DFT results

| compound | space group | case | method | remark | binding energy E_b (positive values indicate an attractive interaction) [eV] |
|---|---|---|---|---|---|
| NiSi | Pnma | F-O pair (F off-centre on a vacant Si site and O off-centre on a vacant Ni site), MnP type structure, 96-site supercell, 4.93 Å apart, on lattice sites 3.75 Å apart, sharing no host neighbours, F beside 3 Ni, O beside 3 Si | r2SCAN | not checked against measurements; may include binding to the vacancies beside the guests; the interaction reaches far, so further shells and periodic images may matter | 0.099 |
| Mo | Im-3m | pair of substitutional Al and S atoms on the Mo sublattice, 108-site supercell, 5.11 Å apart, on lattice sites 5.23 Å apart, sharing no host neighbours | RPBE on rescaled r2SCAN geometries | the same calculation in r2SCAN missed its lab check on indium's pairs in Cu and Ag; may not be converged with the k-mesh | 0.025 |